Within r²SCAN, TbPd2Ga in Pnma, no. 62 is found to have a volume of 18.2 Å³ per atom.
FeBrCl5 in C2 was studied in r2SCAN+U+rVV10, where its volume equals 26.8 Å³ per atom.
Ta2WTe4Se2 in P3m1, no. 156 was studied in r2SCAN+rVV10, where its magnetisation equals 0.001 T and its spin polarisation at Fermi level equals 4 %.
Hf3Pd4Sb4 in I-42m, no. 121 was studied in r²SCAN, where its mean electron mass equals 0.39 electron masses.
Within r2SCAN+rVV10 shifted to the HSE06 gap, C20H12ClO2PS in P-1, no. 2 is found to have a refractive index at 589 nm (at 10° from a) of 1.80, a refractive index at 589 nm (nearly perpendicular to the ab plane) of 1.97 and a refractive index at 589 nm (at 24° from b) of 2.34.
Nd3Ru2Ge2 in Pbcm was studied in r²SCAN, where its mean Bader charge (Nd) equals 1.35 e, its mean Bader charge (Ru) equals -1.10 e and its mean Bader charge (Ge) equals -0.92 e.
Within r2SCAN+rVV10, SrAgSb2 in P4/nmm is found to have a states at the Fermi level per eV per atom of its element (Sr 4d) of 0.38, a states at the Fermi level per eV per atom of its element (Ag 4d) of 0.16, a states at the Fermi level per eV per atom of its element (Sb 5s) of 0.025 and a states at the Fermi level per eV per atom of its element (Sb 5p) of 0.79.
Within r²SCAN, BaCuCmS3 in Cmcm, no. 63 is found to have a largest spin moment within a sphere of 6.64 μB and a best other order less best altermagnet of -3.4 meV per magnetic atom.
Within r2SCAN+rVV10 shifted to the HSE06 gap, Cs2NaAs7 in P2_1/c, no. 14 is found to have a refractive index at 589 nm (at 17° from a) of 3.00, a refractive index at 589 nm (at 18° from c) of 3.05 and a refractive index at 589 nm (along b) of 3.06.
Within r2SCAN+rVV10, Y6SnSb2Te3 in C2/m, no. 12 is found to have an elastic constant (C46) of -9.7 GPa.
Ti4NbB6 in Cmmm, no. 65 was studied in r²SCAN, where its volume equals 10.2 Å³ per atom.
NaLiSn2Br6 in R3 was studied in r2SCAN+rVV10, where its electron mass (in the ab plane) equals 1.2 m_e and its electron mass (along c) equals 0.97 m_e.
HfTi3Nb in P-1, no. 2 was studied in r²SCAN, where its resistivity times mean free path along worst axis equals 23.0 ×10⁻¹⁶ Ω m².
Within r2SCAN with spin–orbit coupling, NaSbS2 (sodium antimony disulfide) in C2/m, no. 12 is found to have a valence spin splitting of 0.00 meV, a valence spin splitting coefficient α of 0.00 eV Å, a conduction spin splitting of 0.00 meV and a conduction spin splitting coefficient α of 0.00 eV Å.
Within r²SCAN, ZrAsH in P-6m2 is found to have a theoretical band gap of 0.00 eV.
Within r2SCAN+rVV10, Cs2NaAlCl6 in Fm-3m, no. 225 is found to have an energy above hull of 0.0 meV/atom, a cohesive energy of 3.63 eV/atom and a density of 3.32 g/cm³.